Calculated properties

When an O atom (bonded to 4 In; 3.89 Å from the defect) at an O vacancy holding one H (charge +1; as H on metal; the missing O was bonded to 4 In; nearest metals In at 1.9 Å, In at 2.2 Å, In at 2.2 Å, In at 2.7 Å and In at 3.4 Å) in a-In2O3 is calculated with HSE06 on r2SCAN geometries (remark: such values missed their lab check; a learned potential made the glass), the oxygen-17 quadrupolar coupling C_Q is -2.77 MHz.